Calculated properties

At the optB86b-vdW level, TiWC [I41md] shows a computed band gap of 0.0 eV.
At the rVV10 level, monoclinic ordered HfSe₁.₇₅S₀.₂₅ [#8] shows a formation energy of -1.3 eV/atom.
At the DFT (r2SCAN) level, rhombohedral Ti₃Mo₂Si₂C₇ [#160] ((0001) in-plane biaxial strain of -1.5%) (remark: without LO-TO splitting) shows a highest zone-center phonon of 820 cm-1.
At the hybrid DFT (HSE06) level, tetragonal AuZn [#129] (constrained to the AuAl lattice) shows a computed band gap of 0.0 eV. Measurements on unstrained AuZn (CsCl type, Pm-3m) find a band gap of 0 eV (a metal, no gap).